r2SCAN+rVV10 run on Ba2MgAs2 [Ibam] finished: E_f = -1.27 eV atom⁻¹
hybrid DFT (HSE06) run on CaPbTi2O6 [No. 123] finished: E_f = -2.77 eV atom⁻¹
DFT (r2SCAN) run on SrNdPt4 [No. 216] finished: E_f = -1.04 eV atom⁻¹
DFT (r2SCAN) run on ZrReGe [No. 189] finished: E_f = -0.62 eV atom⁻¹
DFT (r2SCAN) run on ZrTi3N [No. 221] finished: E_f = -0.75 eV atom⁻¹
DFT (r2SCAN) run on AgIn2AsS2 [Cc] finished: E_f = -0.49 eV atom⁻¹
DFT (r2SCAN) run on Zr2TiC3 [P-3m1] finished: E_f = -0.94 eV atom⁻¹
hybrid DFT (HSE06) run on Li8CeO6 [No. 148] finished: E_f = -2.19 eV atom⁻¹